Computed values

PBEsol run on Cu1 K1 O9 Si4 [No. 12] finished: volume = 16 Å3/atom